| compound | space group | system | functional | computed band gap [eV] |
|---|---|---|---|---|
| SrZrO3 (strontium zirconate) | No. 26 | - | hybrid DFT (HSE06) | 4.85 |
| Nb2 Ru3 Y1(110) slab | No. 123 | slab thickness = 6.7 Å | DFT-PBEsol | 0.00 |
| Br1 I1 Pb1 | No. 62 | - | HSEsol | 3.30 |
| Ca1 Ir1 Mg2 | No. 63 | - | DFT (r2SCAN) | 0.00 |